With r2SCAN+rVV10, we obtain for wurtzite-structure Al$_{0.75}$Sc$_{0.25}$N with 8.33% of its cation sites occupied by La ((0001) film at 0% biaxial strain, one quasi-random Al32Sc12La4N48 cell, single domain) (remark: not checked against measurements) a piezoelectric modulus e$_{33}$ of 2.26 C m⁻², a piezoelectric modulus e$_{31}$ of -0.65 C m⁻², a piezoelectric modulus e$_{15}$ of -0.44 C m⁻² and a piezoelectric modulus e$_{31}$,f of a laterally clamped film of -1.79 C m⁻².

Calculations on polar orthorhombic HfO$_2$ (space group 29) with cation-site Y at 6.25% and compensating O vacancies on 1.56% of the O sublattice ((001) film at -1% biaxial strain, one quasi-random Hf30Y2O63 cell, single domain, axis 1 the long one and 3 along the polarization as counted from fluorite) with DFT-LDA (remark: not checked against measurements) yield a piezoelectric modulus e$_{33}$ of -1.17 C m⁻², a piezoelectric modulus e$_{31}$ of -0.72 C m⁻², a piezoelectric modulus e$_{32}$ of -1.33 C m⁻², a piezoelectric modulus e$_{15}$ of -0.01 C m⁻² and a piezoelectric modulus e$_{24}$ of 0.75 C m⁻².

With DFT (PBEsol), we obtain for polar orthorhombic ZrO$_2$ (space group 29) with cation-site Sr at 3.12% and compensating O vacancies on 1.56% of the O sublattice ((111) film at +1% biaxial strain, one quasi-random Zr31SrO63 cell, single domain, axis 1 the long one and 3 along the polarization as counted from fluorite) (remark: not checked against measurements) a piezoelectric modulus e$_{33}$ of -1.35 C m⁻², a piezoelectric modulus e$_{31}$ of -1.62 C m⁻², a piezoelectric modulus e$_{32}$ of -1.84 C m⁻², a piezoelectric modulus e$_{15}$ of -0.31 C m⁻² and a piezoelectric modulus e$_{24}$ of 0.70 C m⁻².

Calculations on polar orthorhombic Hf$_{0.5}$Zr$_{0.5}$O$_2$ (space group 29) with cation-site Y at 6.25% and compensating O vacancies on 1.56% of the O sublattice ((111) film at -3% biaxial strain, one quasi-random Hf15Zr15Y2O63 cell, single domain, axis 1 the long one and 3 along the polarization as counted from fluorite) with DFT-LDA (remark: not checked against measurements) yield a piezoelectric modulus e$_{33}$ of -2.83 C m⁻², a piezoelectric modulus e$_{31}$ of 0.13 C m⁻², a piezoelectric modulus e$_{32}$ of -2.06 C m⁻², a piezoelectric modulus e$_{15}$ of 0.17 C m⁻² and a piezoelectric modulus e$_{24}$ of 1.01 C m⁻².

With DFT-LDA, we obtain for polar orthorhombic (Pca21) ZrO2 with Al on 6.25% of the cation sites, Si on 3.12% of the cation sites and compensating vacancies on 1.56% of the O sites (stress-free, one quasi-random Zr29Al2SiO63 cell, single domain, axis 1 the long one and 3 along the polarization as counted from fluorite) (remark: not checked against measurements; the polar phase is strongly distorted) a piezoelectric modulus e$_{33}$ of -1.68 C m⁻², a piezoelectric modulus e$_{31}$ of -0.72 C m⁻², a piezoelectric modulus e$_{32}$ of -1.94 C m⁻², a piezoelectric modulus e$_{15}$ of -0.25 C m⁻² and a piezoelectric modulus e$_{24}$ of 1.00 C m⁻².

With HSE06 hybrid DFT, we obtain for wurtzite-structure GaN containing 25 at.% strontium and 25 at.% tin relative to total cations (stress-free, one quasi-random Ga24Sr12Sn12N48 cell, single domain) (remark: not checked against measurements) a piezoelectric modulus e$_{33}$ of 1.04 C m⁻², a piezoelectric modulus e$_{31}$ of -0.39 C m⁻², a piezoelectric modulus e$_{15}$ of -0.27 C m⁻² and a piezoelectric modulus e$_{31}$,f of a laterally clamped film of -0.84 C m⁻².

Calculations on polar orthorhombic (Pca21) Hf0.5Zr0.5O2 with Al on 12.5% of the cation sites and F on 6.25% of the anion sites (stress-free, one quasi-random Hf14Zr14Al4O60F4 cell, single domain, axis 1 the long one and 3 along the polarization as counted from fluorite) with r2SCAN+rVV10 (remark: not checked against measurements; a more distorted form of the stress-free polar phase is lower) yield a piezoelectric modulus e$_{33}$ of -1.72 C m⁻², a piezoelectric modulus e$_{31}$ of -2.62 C m⁻², a piezoelectric modulus e$_{32}$ of -1.76 C m⁻², a piezoelectric modulus e$_{15}$ of -0.54 C m⁻² and a piezoelectric modulus e$_{24}$ of 0.60 C m⁻².

With HSE06 hybrid DFT, we obtain for polar orthorhombic ZrO$_2$ (space group 29) with cation-site Cr at 18.8% and compensating O vacancies on 4.69% of the O sublattice (stress-free, one quasi-random Zr26Cr6O61 cell, single domain, axis 1 the long one and 3 along the polarization as counted from fluorite) (remark: not checked against measurements; the polar phase is strongly distorted) a piezoelectric modulus e$_{33}$ of -1.59 C m⁻², a piezoelectric modulus e$_{31}$ of -0.85 C m⁻², a piezoelectric modulus e$_{32}$ of -0.79 C m⁻², a piezoelectric modulus e$_{15}$ of -0.08 C m⁻² and a piezoelectric modulus e$_{24}$ of 0.43 C m⁻².